Q: What does PET-OMAD-S (machine-learned potential) give for In5N2PAs2 (space group R3m)?
A: The formation enthalpy is 0.07 eV atom⁻¹.

Q: What does revTPSS give for FeGeRuTi (space group F-43m, no. 216) (+3% axial strain in the [001] direction)?
A: The elastic strain energy is 8.520 meV atom⁻¹ and the tension-positive uniaxial stress is 9.213 GPa.

Task: estimate the DFT-PBEsol result for Cd2Mg3Te6Zn (space group P1, no. 1).
Answer: mean atomic volume 32.6 A^3/atom

Task: estimate the DFT-PBEsol result for AlInN4Sc2 (space group R-3m, no. 166) (biaxial ε_∥ = +0.75%, (0001) plane).
Answer: lowest optical phonon frequency at Γ (imaginary shown as negative) 117.7 cm⁻¹, isotropic average of the lattice thermal conductivity tensor at 300 K 7.980 W m-1 K-1, 300 K lattice thermal conductivity (LTC) transverse to the c axis 9.217 W m-1 K-1, c-axis κ_lat at 300 K 5.507 W m-1 K-1 and average κ_L at 300 K (isotopically pure) 7.985 W m-1 K-1

Task: estimate the rVV10 result for Hf3Se5Te (space group R3, no. 146).
Answer: mean atomic volume 26.9 A^3/atom

Q: What does M06-HF give for AgAlS4Si (space group I-4, no. 82) (biaxial ε_∥ = +1%, (001) plane)?
A: The calculated min. direct gap is 9.210 eV.

Q: What does DFT-r2SCAN give for C2NbSi (space group R3m, no. 160)?
A: The ρ is 4.894 g/cc, the average nearest-neighbor distance ⟨d_NN⟩ is 1.960 Å, the lattice parameter a is 3.202 Å, the unit-cell parameter c is 16.62 Å and the average nearest-neighbor distance at the 4-coordinate Nb site is 2.083 Å.

Q: What does PET-OMat-S (machine-learned potential) give for Fe3GaAl2 (space group P4/mmm)?
A: The formation enthalpy is -0.23 eV atom⁻¹.

Q: What does PET-OMAD-S (machine-learned potential) give for Al3AsGaSb3 (space group P3m1, no. 156) (-1.2% axial strain in the [0001] direction)?
A: The lowest optical phonon frequency at Γ (imaginary shown as negative) is 41.20 cm⁻¹.

Task: estimate the TPSSh result for Al2Te3 (space group Cc, no. 9) (at p = 2 GPa).
Answer: calculated min. direct gap 2.078 eV
When Al2Te3 (wurtzite, P63mc) at ambient pressure is measured, the optical gap is 2.2 eV (300 K).

Q: What does DFT-HSE06 give for GeO6SrTe (space group P312, no. 149)?
A: The calculated min. direct gap is 5.287 eV.

Q: What does PET-OMat-S (machine-learned potential) give for MgY2GeO6 (space group R-3) (remark: without LO-TO splitting)?
A: The highest-frequency Γ mode without LO–TO splitting is 678 cm⁻¹.